When CaSnTa₂O₈ (C2/c, no. 15) (without spin polarization) is calculated with r2SCAN+rVV10, the mean atomic volume is 12 A^3/atom.
We ran r²SCAN on BaV2Se4 (I422) and found that its magnetic moment per atom is 0.0 μ_B/atom.